Simulation summary

crystal	symmetry	theory	remark	top zone-centre optical mode [cm^-1]
Ga3BN2P2	P-4m2	PBEsol	without LO-TO splitting	709
LaYAuGe	Amm2	PET-MAD-S 1.6 (machine-learned potential)	without LO-TO splitting	154